Computed values

ZrRuTe (F-43m) was studied in r2SCAN, where its a-axis lattice constant equals 6.292 Å, its mass per unit volume equals 8.530 g cm⁻³ and its average nearest-neighbor distance equals 2.724 Å. GaBP2 (P-4m2) (-1% uniaxial strain along [001]) was studied in r2SCAN, where its a-axis lattice constant equals 3.497 Å, its lattice parameter c equals 5.092 Å, its mass per unit volume equals 3.799 g cm⁻³, its average nearest-neighbor distance equals 2.110 Å, its smallest first-neighbour distance of gallium equals 2.286 Å and its maximum first-shell Ga–neighbour separation r_max equals 2.286 Å.